Calculations on a B-vacancy complex (VC–BC) in diamond (carbon) (-1 charge state, spin-1, near-C_3v symmetry) with r2SCAN on HSE06 geometries (remark: such values missed their lab check; not corrected for spin contamination) yield an axial ZFS D_SS from the spin-spin interaction alone of 4473 MHz and a spin-spin ZFS parameter abs(E_SS) of 0.00 MHz.

Calculations on a vacant Si site complexed with a Cl atom occupying a C lattice site (VSi–ClC) in 4H-silicon carbide (4H, q = +1, S = 1, Si(h) and C(k) sites, approx. Cs point group) with PBEsol on HSE06 geometries (remark: such values missed their lab check; not corrected for spin contamination) yield an axial ZFS D_SS from the spin-spin interaction alone of 1634 MHz and a spin-spin ZFS parameter abs(E_SS) of 186 MHz.